## wurtzite-stannite Li₂CdGeS₄
DFT-LDA results
remark: doubtful: it includes the strain energy of another functional's geometry
formation enthalpy: -0.93 eV atom⁻¹